DFT results

formula; case; functional; remark; activation energy (E_a) relative to the adsorbed reactant state [eV]
CH3C(C)OH* → CH2C(C)OH* + H* on Ir(100); -; optB88-vdW//rev-vdW-DF2; the same calculation in rev-vdW-DF2 missed its lab check; 1.06
dissociation of adsorbed (CH3)3CNH2 into adsorbed CH3C(CH2)(CH3)NH2 and H on CH2CHCH2-precovered Rh(111) (3.0 CH2CHCH2 per nm²); 1.01 nm² cell; r2SCAN+rVV10//rev-vdW-DF2; "the same calculation in rev-vdW-DF2 missed its lab check on clean surfaces' barriers; the layer rearranges into a higher form than its reference, and a lower one may exist; the slab's lower magnetic state isn't used"; 0.87